Simulation summary

Q: What does AM05 give for cubic iron palladium [Pm-3m, #221] (remark: not the ground state)?
A: The density of states within about 0.2 eV of the Fermi energy is 1.537 states/eV per atom, the Fermi velocity averaged over the Fermi surface is 2.653 10⁵ m/s, the spin polarisation of the electronic states near the Fermi level is -84.18 % and the largest local magnetic moment (spin contribution) is 3.036 μB.
Experimentally, FePd (CuAu type, P4/mmm) has an ordered moment of 2.9 μB (for Fe, ordered state).

Task: estimate the PBE result for orthorhombic Ta3As5 [Pmmm, #47] (at 12 GPa).
Answer: density of states within about 0.2 eV of the Fermi energy 0.522 states/eV per atom

Task: estimate the LDA result for orthorhombic AlP3N4 [Imm2, #44].
Answer: density of states within about 0.2 eV of the Fermi energy 0.233 states/eV per atom

Task: estimate the PBE result for α-nickel sulphide [P63/mmc, #194] (+1.2% shear strain between [11-20] and [1-100]).
Answer: density of states within about 0.2 eV of the Fermi energy 0.666 states/eV per atom, Fermi velocity averaged over the Fermi surface 3.301 10⁵ m/s, E(ε) − E(0) 0.102 meV per atom and σ_shear 0.228 GPa

Q: What does SCAN give for orthorhombic HfTiNbN3 [Imm2, #44]?
A: The density of states within about 0.2 eV of the Fermi energy is 0.338 states/eV per atom.

Q: What does LAK give for tetragonal CrZrCN [P4/mmm, #123]?
A: The density of states within about 0.2 eV of the Fermi energy is 0.220 states/eV per atom, the Fermi velocity averaged over the Fermi surface is 6.347 10⁵ m/s, the spin polarisation of the electronic states near the Fermi level is 36.94 % and the largest local magnetic moment (spin contribution) is 2.606 μB.

Q: What does LDA give for MoC [F-43m]?
A: The density of states within about 0.2 eV of the Fermi energy is 0.584 states/eV per atom and the Fermi velocity averaged over the Fermi surface is 3.998 10⁵ m/s.

Q: What does PBE give for monoclinic Ta5NbN3 [Cm, #8]?
A: The density of states within about 0.2 eV of the Fermi energy is 0.366 states/eV per atom.

Task: estimate the PBE+D3 result for K6CO [P-6m2].
Answer: density of states within about 0.2 eV of the Fermi energy 0.527 states/eV per atom

Task: estimate the SCAN result for monoclinic Zr2TiPdSi4 [Pm, #6] (+1.5% uniaxial strain along [001]).
Answer: density of states within about 0.2 eV of the Fermi energy 0.374 states/eV per atom

Q: What does PBEsol give for SnPbGe2 [Pmn21] (-3% biaxial strain in the (001) plane)?
A: The density of states within about 0.2 eV of the Fermi energy is 0.117 states/eV per atom, the E(ε) − E(0) is 11.93 meV per atom and the avg. in-plane stress (+ = tension) is -2.225 GPa.

Task: estimate the PBE+D3(BJ) result for monoclinic ordered Ga2S1.5Se1.5 [P2/m, #10] (remark: doubtful).
Answer: density of states within about 0.2 eV of the Fermi energy 0.173 states/eV per atom

Q: What does PBEsol give for BaCuZrO4 [I4mm] (remark: doubtful)?
A: The density of states within about 0.2 eV of the Fermi energy is 0.102 states/eV per atom.

Q: What does WC give for monoclinic ordered PbGe0.25Sn0.75 [P2, #3]?
A: The density of states within about 0.2 eV of the Fermi energy is 0.211 states/eV per atom.

Q: What does rev-vdW-DF2 give for FeTe2 [P-3m1]?
A: The density of states within about 0.2 eV of the Fermi energy is 1.156 states/eV per atom, the Fermi velocity averaged over the Fermi surface is 2.583 10⁵ m/s, the spin polarisation of the electronic states near the Fermi level is -62.57 %, the largest local magnetic moment (spin contribution) is 1.060 μB and the relative energy vs. the Pnnm polymorph is 135.1 meV per atom.

Q: What does PBEsol give for hexagonal platinum digermanide [P6/mmm, #191]?
A: The density of states within about 0.2 eV of the Fermi energy is 0.675 states/eV per atom, the Fermi velocity averaged over the Fermi surface is 6.149 10⁵ m/s and the relative energy vs. the Pnnm polymorph is 592.4 meV per atom.

Task: estimate the PBE result for PtCoSi2 [Pmc21] (-2.4% uniaxial strain along [100]).
Answer: density of states within about 0.2 eV of the Fermi energy 0.275 states/eV per atom, E(ε) − E(0) 3.013 meV per atom and tension-positive uniaxial stress -2.672 GPa

Task: estimate the PBEsol result for trigonal Ge5Si2C [P3m1, #156] (+3% uniaxial strain along [11-20]).
Answer: density of states within about 0.2 eV of the Fermi energy 0.082 states/eV per atom, E(ε) − E(0) 6.880 meV per atom and tension-positive uniaxial stress 3.791 GPa

Q: What does r2SCAN give for In [I4/mmm]?
A: The density of states within about 0.2 eV of the Fermi energy is 0.442 states/eV per atom and the Fermi velocity averaged over the Fermi surface is 15.27 10⁵ m/s.

Task: estimate the LDA (VWN) result for tetragonal tantalum digermanide [I4/mmm, #139] (+3% uniaxial strain along [100]).
Answer: density of states within about 0.2 eV of the Fermi energy 0.272 states/eV per atom and Fermi velocity averaged over the Fermi surface 7.882 10⁵ m/s

Q: What does r2SCAN give for hexagonal Pt6GeSi2 [P-6, #174] (+3% biaxial strain in the (0001) plane, other dimensions held)?
A: The density of states within about 0.2 eV of the Fermi energy is 0.199 states/eV per atom, the E(ε) − E(0) is 36.66 meV per atom and the avg. in-plane stress (+ = tension) is 11.66 GPa.

Q: What does PBE give for tetragonal Fe3Co2Ni [P4/mmm, #123] (-1% biaxial strain in the (100) plane) (remark: doubtful)?
A: The density of states within about 0.2 eV of the Fermi energy is 1.024 states/eV per atom, the spin polarisation of the electronic states near the Fermi level is -72.00 % and the E(ε) − E(0) is 0.525 meV per atom.

Q: What does PBE give for orthorhombic Pd5IrGeSi2 [Amm2, #38] (+1.5% biaxial strain in the (010) plane)?
A: The density of states within about 0.2 eV of the Fermi energy is 0.379 states/eV per atom, the E(ε) − E(0) is 1.713 meV per atom and the avg. in-plane stress (+ = tension) is 1.474 GPa.

Q: What does PBEsol give for rhombohedral Hf2W3N5 [R-3m, #166]?
A: The density of states within about 0.2 eV of the Fermi energy is 0.492 states/eV per atom.

Q: What does r2SCAN give for cubic diindium monoxide [Pn-3m, #224]?
A: The density of states within about 0.2 eV of the Fermi energy is 0.409 states/eV per atom.

Q: What does WC give for rock salt mercury(II) telluride?
A: The density of states within about 0.2 eV of the Fermi energy is 0.608 states/eV per atom and the Fermi velocity averaged over the Fermi surface is 8.057 10⁵ m/s.

Q: What does SCAN give for monoclinic PdCu5 [C2/m, #12]?
A: The density of states within about 0.2 eV of the Fermi energy is 0.291 states/eV per atom.

Q: What does LDA give for B2 CoAl [Pm-3m]?
A: The density of states within about 0.2 eV of the Fermi energy is 0.516 states/eV per atom and the Fermi velocity averaged over the Fermi surface is 3.110 10⁵ m/s.

Q: What does PBE give for CsCl-type ruthenium monoaluminide (+2.4% uniaxial strain along [001])?
A: The density of states within about 0.2 eV of the Fermi energy is 0.809 states/eV per atom, the Fermi velocity averaged over the Fermi surface is 5.418 10⁵ m/s, the E(ε) − E(0) is 5.232 meV per atom and the tension-positive uniaxial stress is 5.100 GPa.

Task: estimate the SCAN result for rhombohedral elemental antimony [R-3m, #166] (-1.5% biaxial strain in the (0001) plane, other dimensions held) (remark: doubtful).
Answer: density of states within about 0.2 eV of the Fermi energy 0.101 states/eV per atom

Q: What does PBE give for tetragonal ordered CdS0.5Se0.5 [P4/mmm, #123] (+2% biaxial strain in the (001) plane, other dimensions held) (remark: doubtful)?
A: The density of states within about 0.2 eV of the Fermi energy is 0.101 states/eV per atom.

Q: What does revPBE give for rock salt hafnium(III) nitride [Fm-3m, #225]?
A: The density of states within about 0.2 eV of the Fermi energy is 0.314 states/eV per atom and the Fermi velocity averaged over the Fermi surface is 10.62 10⁵ m/s.